Calculated properties

Formula	Space group	observed	Functional	E_form [eV per atom]
CsLiMnTe2	I-4m2	-	r2SCAN	-1.1
orthorhombic LiMgSbO₄	Imma, No. 74	-	r2SCAN	-2.1
L21 Ni₂ZnGe	-	-	PBE	-0.2
cubic ScPt₂Ga	Fm-3m, No. 225	-	PBE	-0.9
SrLuRu4Ge4	P4/mmm	-	r2SCAN	-0.6
tetragonal LaRhSi₃	I4mm, No. 107	-	r2SCAN	-0.9
orthorhombic BaHgGeSe₄	Ama2, No. 40	-	PBE	-0.8
Li2MnNi4In3	R3m	-	r2SCAN	-0.2
orthorhombic Pb₂TiTcO₆	Imm2, No. 44	-	r2SCAN	-1.9
K3FeO4	Fmm2	-	r2SCAN	-1.6
orthorhombic PbSO₄	Cmcm, No. 63	PbSO4 (anglesite, Pnma): formation enthalpy -919.94 kJ/mol (298 K)	r2SCAN+rVV10	-1.6
orthorhombic LaRu₂B₂	Fddd, No. 70	-	r2SCAN	-0.6